Simulation summary

## SnSi3C2Ge2 (space group Amm2)
PET-OMAD-S (machine-learned potential) results
formation energy: 0.38 eV per atom

## NiCu₂PtSi₄ (space group Pm, monoclinic)
DFT-PBE results
density of states within about 0.2 eV of the Fermi level: 0.342 states/eV per atom